Simulation summary

a •N≡Ga3 dangling bond with an added F, near the interface of HfO2 on GaN(0001) (1.2 Å into the GaN from interface 2, the N face, (000-1), of GaN against HfO2) was studied in r²SCAN (remark: one site in one model; the site was built around H, so may be tight; a lower structure may be missing; the passivant doesn't stay bonded at the defect; the defect moves or rebonds away from this site; not checked against measurements), where its binding energy of F referenced to interstitial F (5.1 Å into GaN), Fermi energy at the VBM of GaN, positive = bound equals 2.96 eV.